Q: What does PBEsol + SOC + Landauer transport give for Al at the Σ5 [001] symmetric tilt grain boundary with (210) boundary plane in fcc Ir (substituting for Ir, 6.05 solute atoms per nm²) (remark: the same calculation in r2SCAN missed its lab check on pure metals' clean boundaries; may not be converged)?
A: The segregation-induced change in GB specific resistance is 0.522 fΩ m², the area-specific resistance is 1.02 fΩ m², the average reflection probability R is 66.6 % and the areal Landauer conductance is 0.6541 ×10¹⁵ S/m².

Q: What does PBEsol + Landauer transport give for interstitial C at the asymmetric 35.4° grain boundary (1 -4 1)/(-11 -4 5) (Σ27) in fcc Cu (site ranked 47 of 65 from the most stable by a learned potential, 1.23 solute atoms per nm²) (remark: the same calculation in r2SCAN missed its lab check on pure metals' clean boundaries)?
A: The segregation-induced change in GB specific resistance is 0.105 fΩ m², the area-specific resistance is 0.273 fΩ m², the average reflection probability R is 23.6 % and the areal Landauer conductance is 0.8655 ×10¹⁵ S/m².